Computed values

formula; symmetry; method; formation energy [eV per atom]
CoNi; #227; PBEsol; 0.01